Computed values

Compound & Functional & Work of separation W_sep [J/m^2] & Shortest nearest-neighbour distance across the interface [Å] & Interface dipole barrier [eV] \\
\hline
film of Ba3W2O9 (01-12) on cubic HfO2 (110) & r²SCAN+rVV10 & 0.905 & 2.13 & -0.439 \\
film of SnSe (010) [Cmcm] on Pb2ZrTiO6 (110) [perovskite (100)] & r²SCAN+rVV10 & 0.918 & 2.85 & 0.343 \\